First-principles data

Al₃Sc [#221], sodium impurity atoms dissolved, chemical potentials bounded by the elemental phases or spontaneous vacancy formation, competing compounds not considered by optB86b-vdW on r²SCAN geometries (remark: the same calculation in r2SCAN missed its lab check) => equilibrium activation energy of diffusion by Al vacancies, from its most stable site (Al-rich) 3.49 eV, equilibrium activation energy of diffusion by Al vacancies, from its most stable site (Sc-rich) 1.77 eV